First-principles data

- ZrNi₃/α-Ga₂O₃(0001) metal-semiconductor junction: r2SCAN interfacial energy γ -1.10 J m⁻²
- Lu₃Si₅/O-terminated diamond(001) metal-semiconductor junction: r2SCAN interfacial energy γ -3.77 J m⁻²
- Ni2Si on Si(001), with segregated Be: r2SCAN interfacial energy γ 1.02 J m⁻²
- NbCr₂/AlGaAs₂(001) metal-semiconductor junction: r2SCAN interfacial energy γ 0.83 J m⁻²
- ScAu on SiGe(110): r2SCAN interfacial energy γ 0.15 J m⁻²
- NbS/AlN(000-1) metal-semiconductor junction: r2SCAN interfacial energy γ 1.24 J m⁻²
- V₂B₃/ZnSe(110) metal-semiconductor junction: r2SCAN interfacial energy γ 2.11 J m⁻²
- LaB6 on Si(111): r2SCAN interfacial energy γ 1.74 J m⁻²
- TaAl3 on Ge(111): r2SCAN interfacial energy γ 1.26 J m⁻²
- TaPd₃/Ge(001) metal-semiconductor junction: r2SCAN interfacial energy γ 0.34 J m⁻²
- TiN/O-terminated diamond(111) metal-semiconductor junction: r2SCAN interfacial energy γ -3.92 J m⁻²
- Er₅Si₃/Si(001) metal-semiconductor junction, with segregated N: r2SCAN interfacial energy γ -0.07 J m⁻²